At the PET-MAD-S 1.6 (machine-learned potential) level, La₂TiMoN₄ (P6̄m2, #187) shows an elastic stiffness constant C44 of 96.29 GPa, a νH of 0.260, a longitudinal wave velocity of the polycrystalline aggregate of 6.560 km s⁻¹, a vt (polycrystal) of 3.734 km s⁻¹ and a Debye temperature (elastic) of 527.1 K.

At the MACE-MPA-0 (machine-learned potential) level, BaAl₂ZrO₆ (P4/mmm, #123) shows an elastic stiffness constant C44 of 125.8 GPa.

At the MEAM (force field) level, MnCo7 (P4/mmm) shows an elastic stiffness constant C44 of 98.56 GPa.

According to MACE-MPA-0 (machine-learned potential), In₄Ga₃AlN₈ (P4̄, #81) has an elastic stiffness constant C44 of 90.85 GPa.

At the DFT-PBEsol level, ScYN₂ (P4/mmm, #123) (constrained to the ScInN₂ lattice) shows an elastic stiffness constant C44 of 144.8 GPa.

At the rigid-ion Morse (force field) level, Mg4GeSiO8 (P3m1) shows an elastic stiffness constant C44 of 59.36 GPa, a νH of 0.304, a longitudinal wave velocity of the polycrystalline aggregate of 7.095 km s⁻¹, a vt (polycrystal) of 3.763 km s⁻¹ and a Debye temperature (elastic) of 561.4 K.

According to MACE-MPA-0 (machine-learned potential), Hg2BeTe3 (P3m1) has an elastic stiffness constant C44 of 14.18 GPa, a νH of 0.333, a longitudinal wave velocity of the polycrystalline aggregate of 2.973 km s⁻¹, a vt (polycrystal) of 1.488 km s⁻¹ and a Debye temperature (elastic) of 156.5 K.

According to MACE-MPA-0 (machine-learned potential), MoPd₂NiGe₂ (P4̄m2, #115) has an elastic stiffness constant C44 of 20.41 GPa and a νH of 0.416.

At the SevenNet-0 (machine-learned potential) level, Al₂PSb (P4̄m2, #115) shows an elastic stiffness constant C44 of 29.67 GPa, a νH of 0.339, a Vickers hardness predicted by an empirical model of 3.705 GPa, a longitudinal wave velocity of the polycrystalline aggregate of 5.394 km s⁻¹, a vt (polycrystal) of 2.662 km s⁻¹ and a Debye temperature (elastic) of 305.2 K.

At the PET-OMat-S (machine-learned potential) level, Cs₂SnPCl (P6̄m2, #187) shows an elastic stiffness constant C44 of 3.35 GPa and a νH of 0.390.

At the GFN1-xTB (tight binding) level, InGa3Al2P6 (R3) shows an elastic stiffness constant C44 of 29.64 GPa.

According to SevenNet-0 (machine-learned potential), GaAlN2 (P3m1) (on the lattice of InAlN2) has an elastic stiffness constant C44 of 78.09 GPa, a νH of 0.138, a longitudinal wave velocity of the polycrystalline aggregate of 7.189 km s⁻¹, a vt (polycrystal) of 4.658 km s⁻¹ and a Debye temperature (elastic) of 642.1 K.

At the DFT-PBEsol level, Ca₃NP (Pm3̄m, #221) shows an elastic stiffness constant C44 of 49.41 GPa, a νH of 0.173, a longitudinal wave velocity of the polycrystalline aggregate of 7.305 km s⁻¹, a vt (polycrystal) of 4.592 km s⁻¹ and a Debye temperature (elastic) of 551.1 K.

At the MACE-MPA-0 (machine-learned potential) level, Mg2CdZn3Se6 (P3m1) shows an elastic stiffness constant C44 of 16.48 GPa.

At the DFT-PBE level, InGaAlAs₃ (P3m1, #156) shows an elastic stiffness constant C44 of 29.59 GPa, a νH of 0.258, a Vickers hardness predicted by an empirical model of 4.937 GPa, a longitudinal wave velocity of the polycrystalline aggregate of 4.608 km s⁻¹, a vt (polycrystal) of 2.631 km s⁻¹ and a Debye temperature (elastic) of 295.5 K.

At the SevenNet-0 (machine-learned potential) level, BeZnS2 (I-42d) shows an elastic stiffness constant C44 of 50.93 GPa, a νH of 0.284, a longitudinal wave velocity of the polycrystalline aggregate of 6.153 km s⁻¹, a vt (polycrystal) of 3.382 km s⁻¹ and a Debye temperature (elastic) of 435.4 K.

According to PET-OMAD-S (machine-learned potential), Sc₂Cd₂CP₂ (P6̄m2, #187) has an elastic stiffness constant C44 of 40.60 GPa.

According to PET-MAD-S 1.6+D3(BJ) (machine-learned potential), Ga₂SeS (P3̄m1, #164) has an elastic stiffness constant C44 of 10.10 GPa and a νH of 0.255.

At the PET-OMAD-S (machine-learned potential) level, Ge (I4/mmm, #139) shows an elastic stiffness constant C44 of 28.57 GPa, a νH of 0.287, a Vickers hardness predicted by an empirical model of 4.301 GPa, a longitudinal wave velocity of the polycrystalline aggregate of 4.376 km s⁻¹, a vt (polycrystal) of 2.392 km s⁻¹ and a Debye temperature (elastic) of 274.5 K. Measurements on Ge (Fd-3m) find a Poisson's ratio of 0.28 and a longitudinal speed of sound of 5.32 km/s. Measurements on Ge (cubic, Fd-3m) find a transverse speed of sound of 3.207 km/s (0 K). Measurements on Ge (diamond, Fd-3m) find a Knoop hardness of 7.85 GPa (298 K) and a Debye temperature of 378 K.

According to DFT-PBEsol, InGaAsBi (R3m, #160) (constrained to the InGaAsSb lattice) has an elastic stiffness constant C44 of 19.18 GPa, a νH of 0.335, a longitudinal wave velocity of the polycrystalline aggregate of 3.632 km s⁻¹, a vt (polycrystal) of 1.809 km s⁻¹ and a Debye temperature (elastic) of 198.2 K.

According to SevenNet-0+D3(BJ) (machine-learned potential), LiAuTa₂O₆ (R3, #146) has an elastic stiffness constant C44 of 18.62 GPa, a νH of 0.392, a longitudinal wave velocity of the polycrystalline aggregate of 4.020 km s⁻¹, a vt (polycrystal) of 1.696 km s⁻¹ and a Debye temperature (elastic) of 251.6 K.

According to PET-OMat-S (machine-learned potential), PtCoNiSi₆ (I4mm, #107) has an elastic stiffness constant C44 of 42.37 GPa, a νH of 0.370, a longitudinal wave velocity of the polycrystalline aggregate of 5.663 km s⁻¹, a vt (polycrystal) of 2.575 km s⁻¹ and a Debye temperature (elastic) of 358.1 K.

According to PET-OMAD-S (machine-learned potential), In₂Al₂PSb₃ (P3m1, #156) has an elastic stiffness constant C44 of 21.65 GPa.

At the EAM (force field) level, NiAg (R3̄m, #166) shows an elastic stiffness constant C44 of 33.45 GPa.